Calculated properties

| Compound | Case | Theory | Remark | Log10 of the net rate per site in s⁻¹, ignoring competing reactions (150 °C) | Log10 of the net rate per site in s⁻¹, ignoring competing reactions (250 °C) | Log10 of the net rate per site in s⁻¹, ignoring competing reactions (350 °C) |
|---|---|---|---|---|---|---|
| amorphous Si3N4 with surface densities of 4.3 NH2 and 4.3 NH per nm² | reaction N-H* + Hf(NEtMe)4 → N-Hf(NEtMe)3* + HNEtMe (Hf(NEtMe)4 = tetrakis(ethylmethylamido)hafnium) at a full inhibitor layer of acetic acid (bound by AcOH + NH2* → C2H3O2* + NH3; 4.3 per nm²), at a gas pressure of 10 Pa, in a 1.16 nm² simulation cell | transition-state theory on r2SCAN+rVV10 | not checked against measurements; crowded by its periodic images; its edge-sharing tetrahedra may be unusually reactive; one patch of a glass that a learned potential made; the slab has a lower form; with estimated vibrations | -19.0 | -16.7 | -15.1 |
| clean (0001) facet of Ru | reaction Hf(NMe2)4 → Hf(NMe2)3* + NMe2* (Hf(NMe2)4 = tetrakis(dimethylamido)hafnium) at a full inhibitor layer of aniline (bound by aniline → C6H6N* + ½ H2; 1.9 per nm²), at a gas pressure of 10 Pa, in a 1.57 nm² simulation cell | transition-state theory on r2SCAN+rVV10 | not checked against measurements; from a constrained structure, not a true saddle; with estimated vibrations | -9.3 | -8.8 | -8.6 |